Calculated properties

* zinc-blende InSb (F-43m), Gd on In's site: DD-RSH-CAM (remark: this method missed its lab check) only stable charge 0.00 e
* orthorhombic Sb2Se3 (Pnma), K_i: r²SCAN+rVV10 with HSE06 band edges (remark: the carriers may be the host's own; a lower state may be missing; a further charge may be stable) only stable charge 1 e